Calculated properties

Compound & Space group & Case & Method & Remark & Result \\
\hline
Sc5GeTe5 & C2/m & - & r2SCAN+rVV10 & - & bulk modulus 60 GPa \\
HgAl₂SiAs₄ & I4̄, no. 82 & - & r2SCAN+rVV10 & - & density 5.21 g/cm³; energy above competing phases 53 meV/atom; cohesive energy 3.45 eV/atom \\
GeSi8C9 & I-4m2 & - & hybrid DFT (HSE06) & - & volume 10.4 Å³ per atom \\
AgAl₄ & R3̄m, no. 166 & - & DFT (r2SCAN) & - & theoretical band gap 0.00 eV \\
Sc3MoO6 & R-3 & - & Boltzmann equation in r2SCAN+U & without scattering by spins & ratio of the best direction's lattice thermal conductivity to the worst's at 300 K by the Boltzmann equation in r2SCAN+U 1.05; lattice thermal conductivity in r2SCAN+U at 300 K in the worst direction 12.3 W/(m K); mean lattice thermal conductivity at 300 K by the Boltzmann equation in r2SCAN+U 12.54 W/(m K) \\
scandium monotelluride & Fm3̄m, no. 225 & - & DFT (r2SCAN) & - & bulk modulus 68 GPa \\
Hg₂Ni₃O₈ & C2/m, no. 12 & temperature: 300 & r2SCAN+U+rVV10 & - & lattice thermal conductivity along c at 300 K by the Boltzmann equation in r2SCAN+U 9.19 W/(m K) \\
La₂HgO₄ & P3̄m1, no. 164 & - & DFT (r2SCAN) & - & volume 18.8 Å³ per atom \\
Na₂SnBrCl₃ & Imm2, no. 44 & - & r2SCAN+rVV10 & - & volume 27.0 Å³ per atom \\
Mg₄P₆ON₁₂ & I4̄3m, no. 217 & (111) facet & DFT (r2SCAN) & may be polar & surface energy 2.37 J/m² \\
Fe3Ni & R-3m & - & DFT (r2SCAN) & - & formation energy -0.05 eV per atom \\
MgNiO2 & P4/mmm & temperature: 300, mass of: Mg, mass: 58.7 & Boltzmann equation in r2SCAN+U, with Mg's mass set to 58.7 & without scattering by spins & mean lattice thermal conductivity at 300 K by the Boltzmann equation in r2SCAN+U, with one element's mass changed 38.25 W/(m K); lattice thermal conductivity in its best direction at 300 K by the Boltzmann equation in r2SCAN+U, with one element's mass changed 39.65 W/(m K); lattice thermal conductivity in its worst direction at 300 K by the Boltzmann equation in r2SCAN+U, with one element's mass changed 35.45 W/(m K); ratio of the best direction's lattice thermal conductivity to the worst's at 300 K by the Boltzmann equation in r2SCAN+U, with one element's mass changed 1.12; mean lattice thermal conductivity with one isotope of each element at 300 K by the Boltzmann equation in r2SCAN+U, with one element's mass changed 39.79 W/(m K); lattice thermal conductivity along a at 300 K by the Boltzmann equation in r2SCAN+U, with one element's mass changed 39.65 W/(m K) \\
Au₃NbTe₄ & P4̄3m, no. 215 & temperature: 300 & Boltzmann equation in PET-MAD, on a structure that the potential relaxed and DFT didn't & - & mean lattice thermal conductivity at 300 K by the Boltzmann equation in a learned potential 1.96 W/(m K); lattice thermal conductivity in its best direction at 300 K by the Boltzmann equation in a learned potential 1.96 W/(m K); lattice thermal conductivity in its worst direction at 300 K by the Boltzmann equation in a learned potential 1.96 W/(m K); ratio of the best direction's lattice thermal conductivity to the worst's at 300 K by the Boltzmann equation in a learned potential 1.00; mean lattice thermal conductivity with one isotope of each element at 300 K by the Boltzmann equation in a learned potential 1.96 W/(m K); mean width of the phonons, as a share of their frequency, at 300 K by the Boltzmann equation in a learned potential 3.94 % \\
Ti4Re4H & P4/mmm & - & DFT (r2SCAN) & - & density 12.71 g/cm³; energy above competing phases 87 meV/atom; cohesive energy 6.09 eV/atom; states at Fermi level 0.52 per eV per atom \\
Pd₃TeO₆ & R3̄, no. 148 & - & DFT (r2SCAN) & - & density 7.62 g/cm³; energy above competing phases 110 meV/atom; cohesive energy 3.78 eV/atom \\
LaRu₂RhB₂ & Cmmm, no. 65 & - & DFT (r2SCAN) & - & formation energy -0.57 eV per atom \\
WMoTeSe₃ & Pmn2₁, no. 31 & temperature: 600, bands: hse06, carriers: electrons, doping: 19 & strained cells' stresses (r2SCAN+rVV10) & - & longitudinal modulus, as AMSET was given it 93 GPa \\
Sr₇LaTa₆V₂O₂₄ & R32, no. 155 & wavelength: 555, thickness: 200 & r2SCAN, for the best-conducting or the mean polarisation & - & energy of the lowest plasmon for the best-conducting or the mean polarisation 0.70 eV \\
Ag₃In₂AlO₆ & C2/m, no. 12 & - & DFT (r2SCAN) & without LO-TO splitting & highest zone-center phonon 646 cm⁻¹ \\
BaPbLa₂Ga₂O₈ & P2/m, no. 10 & - & DFT (r2SCAN) & - & volume 14.0 Å³ per atom \\
T′-phase lanthanum cuprate & - & temperature: 300, mass of: La, mass: 75.0 & Boltzmann equation in the hybrid HSE06, with La's mass set to 75 & without scattering by spins, k-mesh untested & mean lattice thermal conductivity at 300 K by the Boltzmann equation in HSE06, with one element's mass changed 8.76 W/(m K); lattice thermal conductivity in its best direction at 300 K by the Boltzmann equation in HSE06, with one element's mass changed 10.71 W/(m K); lattice thermal conductivity in its worst direction at 300 K by the Boltzmann equation in HSE06, with one element's mass changed 4.86 W/(m K); ratio of the best direction's lattice thermal conductivity to the worst's at 300 K by the Boltzmann equation in HSE06, with one element's mass changed 2.20; mean lattice thermal conductivity with one isotope of each element at 300 K by the Boltzmann equation in HSE06, with one element's mass changed 8.81 W/(m K); lattice thermal conductivity along a at 300 K by the Boltzmann equation in HSE06, with one element's mass changed 10.71 W/(m K) \\
Sr₃SnS₄ & Pm3̄m, no. 221 & - & DFT (r2SCAN) & - & magnetic moment 0.00 μB per atom \\
praseodymium scandate & Pnma, no. 62 & element: O & harmonic phonons in HSE06 (as a correction to r2SCAN's) & - & lowest optical phonon at Γ (negative if imaginary) by HSE06 93 cm⁻¹; highest phonon at Γ without the LO shift by HSE06 675 cm⁻¹; lowest phonon among the waves that double the cell (negative if imaginary) by HSE06 74 cm⁻¹; most imaginary phonon (negative, or 0 if there is none) by HSE06 0 cm⁻¹; top of the phonon spectrum by HSE06 675 cm⁻¹; mean phonon frequency by HSE06 325 cm⁻¹ \\
TlMg₂SbO₆ & R3, no. 146 & wavelength: 266, thickness: 1000, diameter: 30, bias: 2, gap: HSE06, bands: semilocal, shift: 0.76 & a photodiode's simulation (drift-diffusion from r2SCAN+rVV10 and HSE06, with an input set by hand) & with an input set by hand & photodiode bandwidth 15.47 GHz; quantum efficiency at 266 nm 100 %; bandwidth-efficiency product 15.47 GHz; saturation current density 2379.9 A/cm² \\